DFT results

compound & case & functional & remark & thermochemical threshold energy at 0 K [eV] \\
\hline
gas-phase dissociative electron attachment e⁻ + ZnMe(Me-amd) → Zn(Me-amd) + CH3⁻ & Me-amd: N,N'-dimethylacetamidinato & PBE0-D3(BJ)//ωB97X-D3(BJ) & not checked against measurements & 3.13 \\